Calculated properties

HSE predicts that C8H6CrO4 [P-1] has a calculated VBM–CBM gap of 4.13 eV. HSE gives BaSrIn₂Cl₆ [R3] a calculated VBM–CBM gap of 3.99 eV. HSE predicts that CaB₂C₆ [Fmm2] has a calculated VBM–CBM gap of 1.02 eV. HSE predicts that Co₃(SeO₃)₃·H₂O [P1̄] has a calculated VBM–CBM gap of 4.32 eV. r2SCAN+U+rVV10 predicts that HgMnBr₅ [P1̄] has a calculated VBM–CBM gap of 0.38 eV. HSE predicts that Fr₃LaNb₂O₈ [P3̄m1] has a calculated VBM–CBM gap of 5.64 eV. HSE gives Ca2Rh2ZnSn3 [Cm] a calculated VBM–CBM gap of 0.00 eV. r²SCAN gives RaEu₂F₈ [C2/m] a calculated VBM–CBM gap of 1.00 eV. HSE predicts that WP₅O₁₅ [P2₁/m] has a calculated VBM–CBM gap of 2.21 eV. HSE gives KLa₂CuS₄ [Cmcm] a calculated VBM–CBM gap of 2.02 eV. HSE predicts that Ra₂EuMoO₆ [Fm3̄m] has a calculated VBM–CBM gap of 0.00 eV. HSE gives RbKMnF₆ [F4̄3m] a calculated VBM–CBM gap of 5.72 eV. HSE gives AgPS₂ [R3̄] a calculated VBM–CBM gap of 2.71 eV. HSE gives Rb₂NbBr₅Cl [I4mm] a calculated VBM–CBM gap of 1.53 eV. HSE gives TlGaSe2 [I4/mcm] a calculated VBM–CBM gap of 0.93 eV. In the lab, TlGaSe2 (C2/c) shows a band gap of 1.93 eV (indirect). HSE predicts that Li₃SbS₃ [Pna2₁] has a calculated VBM–CBM gap of 3.14 eV. HSE gives Ca₆As₂PCl₃ [C2/m] a calculated VBM–CBM gap of 2.11 eV. r²SCAN predicts that CsTlAg₂F₆ [R3] has a calculated VBM–CBM gap of 1.10 eV. r2SCAN+rVV10 gives Cs2K3TlI6 [C2/m] a calculated VBM–CBM gap of 3.94 eV. r²SCAN gives BaAuZn₂P [I4mm] a calculated VBM–CBM gap of 0.00 eV. r2SCAN+rVV10 gives Tl₂PtBr₄Cl₂ [C2/m] a calculated VBM–CBM gap of 1.30 eV. HSE predicts that Rb6Au2BrCl3 [C2/m] has a calculated VBM–CBM gap of 3.64 eV. HSE predicts that C₂H₁₀N₁₂O [P1̄] has a calculated VBM–CBM gap of 4.64 eV. HSE gives CuP10 [P-1] a calculated VBM–CBM gap of 1.67 eV.